{"compound": "a 5-atom Pt cluster on W(110), with half a layer of O in threefold hollows (2×1)", "system": "unreacted with the surface", "method": "r²SCAN+rVV10", "remark": "this method missed its lab check; a larger cell may hold a lower, longer shape; rests on an intact structure that is metastable against reacting with the surface; the flat form may be barely stable, or a saddle; the flat form isn't level", "flat-lying to heaped or upright conversion energy [eV]": 0.44}
{"compound": "gaseous Al(SH)3", "system": "name: tris(sulfanyl)aluminium", "method": "binary-encounter-Bethe (BEB) theory on G0W0 levels//ωB97X-D3(BJ)", "remark": "not checked against measurements", "electron-impact ionisation rate coefficient for Maxwellian electrons at kT = 2 eV [m³/s]": 5.1e-16, "electron-impact ionisation rate coefficient for Maxwellian electrons at kT = 3 eV [m³/s]": 4.2e-15, "electron-impact ionisation rate coefficient for Maxwellian electrons at kT = 5 eV [m³/s]": 2.6e-14, "electron-impact ionisation rate coefficient for Maxwellian electrons at kT = 10 eV [m³/s]": 1.3e-13}
{"compound": "bare rutile TiO2(110)", "system": "ordered monolayer of the phosphonic acid C12H24F3O3P (R-PO(OH)2 → RPO3H* + H*, R = 12,12,12-trifluorododecyl, H* on a surface anion)", "method": "rev-vdW-DF2", "remark": "not checked against measurements; sensitive to the slab's thickness; a small difference, which magnifies errors; at one density or more, not every molecule is bonded to the surface; at one density or more, protons moved, so the layer isn't quite the equation's product", "differential reaction energy per molecule from 3.49 to 3.92 molecules/nm² (negative = favorable) [eV]": -1.2}
{"compound": "wurtzite ZnO with Li on 8.33% of the cation sites and Y on 8.33% of the cation sites", "system": "stress-free, one quasi-random Zn40Li4Y4O48 cell, lowest unconstrained path found for polarization reversal in 48 formula units", "method": "DFT (LDA)", "remark": "not checked against measurements", "energy barrier for polarization reversal [meV per formula unit]": 45.2}
{"compound": "interstitial hydrogen in amorphous indium titanium oxide (In:Ti = 5:1)", "system": "hydroxyl form, q = -1, O bound to Ti/In at 2.08/2.13 Å, next-closest O to H 2.02 Å away", "method": "DFT (r2SCAN)", "remark": "a learned potential made the glass; this method's wavenumbers just missed their lab check", "harmonic O–H stretch wavenumber [1/cm]": 3655, "O–H distance [angstrom]": 0.967, "Bader charge of the hydrogen atom [e]": 0.55}
{"compound": "Ge•(Si₂Ge) dangling bond near the relaxed Si0.25Ge0.75(001)/SiO2 boundary", "system": "0.9 Å into the Si0.25Ge0.75 from interface 1, total charge 0, reaction: Ge-H + H2O → Ge-OH + H2", "method": "RPBE", "remark": "one path at one site in one model; an end point may not be fully relaxed; the reactants have a lower arrangement; the products have a lower arrangement; not checked against measurements", "ΔE_rxn [eV]": 0.83}
{"compound": "zinc-blende GaP", "space_group": "F-43m", "system": "Ag on Ga's site, in its lowest form at each charge", "method": "DD-r²SCAN", "remark": "the spin is unsure; not checked against measurements", "lowest principal elastic dipole moment at charge 0 (positive sign: defect expands the lattice) [eV]": -0.3, "P2 (q = 0), elastic dipole tensor eigenvalue with P1 ≤ P2 ≤ P3 (positive for expansion) [eV]": 0.6, "maximum eigenvalue of the elastic dipole tensor Pij for q = 0 (positive = expansive) [eV]": 7.3}
{"compound": "ditantalum nitride", "space_group": "P-3m1", "system": "freestanding NW (wire axis ∥ [10-10], D = 0.82 nm), 21 atoms per unit cell, composition Ta14N7", "method": "PBEsol on rescaled r²SCAN geometries", "remark": "not checked against measurements", "formation energy per atom relative to the parent bulk crystal at 0 K [eV per atom]": 1.311, "surface excess energy based on nominal area at 0 K [J m-2]": 3.24}
{"compound": "disilicon dinitride oxide", "space_group": "Cmc2_1", "system": "As_{N}", "method": "DD-RSH-CAM", "remark": "the carriers may be the host's own; a charge may not be stable; the host's gap may be too wide", "(4+/2+) CTL above the VBM [eV]": 0.57, "(4+/2+) CTL below the CBM [eV]": 7.56}
{"compound": "hexagonal lanthanum oxide", "system": "(Vac_{O}–Si_{La}) defect complex, charge +2, spin 1/2, on the O site with 6 La at a mean 2.73 Å, about Cs symmetry, nucleus: O with 1 Si at 1.65 Å and 3 La at 2.65 to 2.84 Å, 5.35 Å from the atom with the most spin, mean of 2 alike", "method": "DD-PBE0 on HSE06 geometries", "a_iso(¹⁷O) [MHz]": -6.73, "¹⁷O dipolar hyperfine coupling T (A∥ = a_iso + 2T) [MHz]": -1.27, "¹⁷O quadrupole coupling constant [MHz]": -3.09, "integrated spin magnetization in the atom's Voronoi volume [electrons]": 0.041}
{"compound": "reaction Hf(MeCp)* → Hf(cyclo[C(CH2)CHCHCHCH])* + H* on Si-terminated HfSi(210) (axes b < c < a)", "method": "optB88-vdW//rev-vdW-DF2", "remark": "this method puts whole depositions too far uphill", "reaction energy with each species adsorbed separately [eV]": 0.08}
{"compound": "amorphous MgAl2O4", "system": "one Ar atom", "method": "r²SCAN+rVV10", "remark": "not checked against measurements; a learned potential made the glass", "binding energy at the deepest site in the host (free gas as zero, negative if bound, median across 5 cells) [eV]": 1.39, "ZPE-corrected solution energy at the most stable site (relative to the free gas, negative if bound, median of 5 cells) [eV]": 1.42}
{"compound": "ordered Hf0.5Zr0.5O2", "space_group": "Pc", "system": "Cr_{Hf}, spin-polarized, total moment 1 μB at charge state +1 and 2 μB at charge state 0", "method": "hybrid DFT (HSE06)", "remark": "such barriers missed their lab check, and real ones can be far lower", "Marcus barrier for electron capture in charge state +1 [eV]": 2.14}
{"compound": "wurtzite-type ZnO with beryllium substituted on 8.33% of the cation sites", "system": "biaxially strained (+1%) (0001) film, single Zn44Be4O48 SQS, coherent polarization reversal through the layered hexagonal phase", "method": "DFT (LDA)", "remark": "not checked against measurements", "energy barrier for polarization reversal [meV per formula unit]": 219.7, "ΔE between final and initial polarization states, E_final − E_initial, with dopants kept on their original sites [meV per formula unit]": 0.0, "spontaneous polarization Ps (half the switched charge along c) [μC/cm²]": 86.3}
{"compound": "a-InGaZnO (In:Ga:Zn = 3:2:1)", "system": "O atom (neighbours In at 2.10 Å (which has 5 O), In at 2.11 Å (6 O), In at 2.11 Å (5 O); 3.02 Å from the defect) at an O vacancy holding one H (charge -1; as H on metal; the missing O was bonded to 2 In and 1 Ga; nearest metals In at 1.9 Å, In at 2.1 Å, Ga at 2.4 Å, Ga at 3.3 Å and Ga at 3.4 Å)", "method": "r²SCAN ΔSCF", "remark": "not checked against measurements; a learned potential made the glass; it may ionize in a larger cell; metals trap two of the electrons, and in HSE06 such forms are almost never as stable as charge +1; without the cell's charged background, about 0.2 eV higher per unit of positive charge", "O 1s chemical shift in binding energy, referenced to the average of all O sites in the defect-free film [eV]": -1.04}
{"compound": "zinc-blende ZnS", "space_group": "F-43m", "system": "N on S's site, net spin 1 μB at charge 0 and 0 μB at charge -1", "method": "hybrid DFT (HSE06)", "remark": "such values missed their lab check", "lattice relaxation energy in charge state -1, starting from the relaxed structure of charge state 0 [eV]": 1.86}
{"compound": "interstitial oxygen in amorphous indium gallium oxide (In:Ga = 2:1)", "system": "at a site where it sits at charge 0 as a peroxide ion, one O bonded to In at 2.18, 2.23 and 2.26 Å, the other O to In at 2.17, 2.43 and 2.56 Å", "method": "DD-PBE0", "remark": "a learned potential made the glass; not checked against measurements, and a related check on crystals missed; a single hole may be bound too weakly; one site in one model; a lower form of another sort isn't counted", "effective Hubbard correlation energy U of the defect [eV]": -1.38}
{"compound": "HfF4(100) with one added HfF4 unit", "system": "reaction HfH3* + F* + SiH4(g) → HfH4* + SiH3F(g) at the added Hf atom (originally bonded to 6 F), 1.52 nm² cell", "method": "HSE06-D3(BJ)//r²SCAN+rVV10", "remark": "not checked against measurements", "ΔE_uptake of the ligand [eV]": 0.02}
{"compound": "reaction IrCp(CO)2* + O* → Ir(CO)2* + cyclo[CH(O)CHCHCHCH]* on Ir(111) precovered with 5.0 O per nm²", "system": "surface cell area 1.61 nm²", "method": "rev-vdW-DF2", "remark": "the barrier may be too low, as DFT didn't follow the whole path; DFT didn't follow the whole path", "Ir–C distance in the transition state, breaking bond [angstrom]": 2.49, "transition-state C–O distance for the bond being formed [angstrom]": 1.44, "TS imaginary mode frequency with a frozen slab (absolute value) [1/cm]": 139, "q_Bader(ads) at the TS [e]": -0.28, "ZPE correction to the forward barrier [eV]": 0.01}
{"compound": "monoclinic HfO2(001) hydroxylated to 7.6 bridged OH groups/nm²", "system": "O atom (in MoO2; bonded to Mo, and to Hf of the surface) of the adsorbed product of the step O-H* + O-MoO2Cl* → (O)2MoO2* + HCl (earlier: MoO2Cl2 binds at O-H and loses Cl as HCl), surface coverage 0.95 nm⁻²", "method": "HSE06 ΔSCF on r²SCAN+rVV10 geometries", "remark": "not checked against measurements; the product may have lower forms", "O 1s BE shift (reference: O attached to Mo in MoO2Cl2 vapor) [eV]": -2.77}
{"compound": "hydroxylated α-quartz SiO2(10-10) with 7.6 vicinal Si–OH per nm²", "system": "band of the Si-O stretch of OH bonded to Si (the lower in wavenumber of 2 such; 3 modes per cell) at the reacting site before the step O-H* + HfCl4 → O-HfCl3* + HCl, cell area 1.3 nm²", "method": "r²SCAN+rVV10", "remark": "not checked against measurements", "surface-normal component of the infrared intensity per cell [km/mol]": 28}
{"compound": "amorphous InGaZnO4 (cooled at 3 K/ps)", "system": "O atom (bonded to 2 In and 1 Ga; 3.00 Å from the defect) at an O vacancy holding one H (charge +1; as H on metal; the missing O was bonded to 2 In and 2 Zn; nearest metals Zn at 1.9 Å, In at 2.0 Å, Zn at 2.3 Å, In at 2.4 Å and Ga at 3.4 Å)", "method": "HSE06 on r²SCAN geometries", "remark": "such values missed their lab check; a learned potential made the glass", "nuclear quadrupole coupling constant C_Q of ¹⁷O [MHz]": 5.78}
{"compound": "GaAs (110) surface, bare before adsorption, with 11.8 × 10¹⁴ F atoms/cm² adsorbed", "system": "removal of one surface atom as AsF3(g), 1.35 nm² surface cell", "method": "r²SCAN+rVV10", "remark": "not checked against measurements; a rebuilt layer, which a real surface needn't reach; an upper bound", "energy required for removal at the least strongly held site found, any ligands being taken from the surface [eV]": 3.78}
{"compound": "gaseous SiMe2Cl", "system": "name: chlorodimethylsilicon", "method": "binary-encounter-Bethe (BEB) theory on G0W0 levels//ωB97X-D3(BJ)", "remark": "not checked against measurements", "electron energy E_max at peak ionization cross section [eV]": 66}